DFT results

1. orthorhombic Eu2SiO4: r2SCAN density 6.84 g/cm³, energy above competing phases 10 meV/atom, cohesive energy 6.13 eV/atom; vs measured: Eu2SiO4 (monoclinic, P21/c): density = 6.67 g/cm³ (single crystal, 293 K)
2. Cu2HgSnTe2Se2 in C2: r2SCAN+rVV10 density 6.62 g/cm³, energy above competing phases 24 meV/atom, cohesive energy 3.07 eV/atom
3. BiCd15Se16 in Im-3m: B3LYP density 6.64 g/cm³, energy above competing phases 224 meV/atom
4. La2RhGe3 in P6/mmm: r2SCAN density 7.24 g/cm³, energy above competing phases -35 meV/atom, cohesive energy 5.13 eV/atom, states at Fermi level 0.49 per eV per atom
5. CsDyCdSe3 in Cmcm: r2SCAN+rVV10 density 5.77 g/cm³, energy above competing phases -6 meV/atom; vs measured: density = 5.755 g/cm³ (orthorhombic, 153 K, X-ray density)
6. Ga2GeS in I-42d: r2SCAN density 4.59 g/cm³, energy above competing phases 9 meV/atom, cohesive energy 3.50 eV/atom
7. TiHg in P4/mmm: revTPSS density 11.35 g/cm³, states at Fermi level 0.78 per eV per atom
8. KInSb in P63/mmc, no spin: r2SCAN+rVV10 density 4.24 g/cm³, cohesive energy 2.45 eV/atom, states at Fermi level 0.012 per eV per atom
9. Cd(OCN)2 in P-3m1: r2SCAN+rVV10 density 3.19 g/cm³, energy above competing phases 172 meV/atom, cohesive energy 5.16 eV/atom
10. OsSbTe in P-1, spin-unpolarized: r2SCAN+rVV10 density 10.90 g/cm³, cohesive energy 4.71 eV/atom; vs measured: OsSbTe (arsenopyrite type, P21/c): density = 10.96 g/cm³ (298 K, X-ray density)
11. YHTe in P-6m2: r2SCAN density 6.14 g/cm³, energy above competing phases -79 meV/atom, cohesive energy 4.25 eV/atom
12. CdCr2SeS3 in Imm2: r2SCAN+rVV10 density 4.66 g/cm³, energy above competing phases 7 meV/atom, cohesive energy 3.93 eV/atom
13. A15 Cr3Si: PBEsol density 6.87 g/cm³, energy above competing phases -155 meV/atom, states at Fermi level 0.65 per eV per atom; vs measured: density = 6.52 g/cm³ (A15, pycnometric)
14. Cu8PdAl15O32 in C2/m: r2SCAN+U density 4.79 g/cm³, energy above competing phases 49 meV/atom, states at Fermi level 0.15 per eV per atom
15. Ag3CdSbSi2Se5 in P1, no spin: r2SCAN+rVV10 density 5.44 g/cm³, cohesive energy 3.32 eV/atom
16. Cd4BeTe5 in I-4: r2SCAN density 5.66 g/cm³, energy above competing phases 14 meV/atom, cohesive energy 2.48 eV/atom